Simulation summary

- RaGdFe2O5 (space group P4/mmm): r2SCAN+U ab-plane hole mass 4.8 mₑ, c-axis hole mass mh,c 0.70 mₑ
- C32H22Cd2N6O14 (space group P-1): r2SCAN+rVV10 hole mass mh at 2° off the b-axis 6.0 mₑ, hole effective mass at 10° from the a* axis 27 mₑ